With DFT-r2SCAN, we obtain for C (Fd-3m) (in shear on (111) along [-1-12], other stresses relaxed) a length of the most stretched C–C bond at 0% shear strain of 1.541 Å, a length of the most stretched C–C bond at 1.4% shear strain of 1.541 Å, a length of the most stretched C–C bond at 3.5% shear strain of 1.542 Å, a length of the most stretched C–C bond at 7% shear strain of 1.547 Å, a length of the most stretched C–C bond at 10.5% shear strain of 1.556 Å and a length of the most stretched C–C bond at 14% shear strain of 1.568 Å.